r2SCAN run on LiSrBO3 (space group P21/c), Si substituting for B, 1 in 4 finished: energy of substitution = 1.84 eV